1. Bi2 S3 Sb2 Te3 (Cm): DFT (PBE) (remark: doubtful: it includes the strain energy of another functional's geometry) formation energy -0.2 eV atom⁻¹